r2SCAN meta-GGA run on Si(100)-(2×1), with one H on each dimer atom, then modified (H replaced by Br: 6.8 per nm²), recoil ejection of Br from the surface, kick along the outward normal to the Br atom, which has 1 Br-Si bond to the surface and is outermost, 1.18 nm² cell at 0 K (remark: this method missed its lab check on differences between elements' cohesive energies) finished: ΔE for removal of neutral Br to infinity (all atoms frozen) = 3.53 eV
RPBE on r²SCAN geometries run on Si0.5Ge0.5(100)-(2×1), with one H on each dimer atom, then modified (H replaced by F: 4.9 per nm²), recoil ejection of SiF3 from the surface, 1.22 nm² cell, 0 K, initial velocity along the outward normal given to the whole SiF3 unit, which is anchored by 1 Si-Ge bond and whose Si sits 0.89 Å below the top atom (remark: not checked against measurements) finished: neutral SiF3 removal energy at frozen geometry = 2.48 eV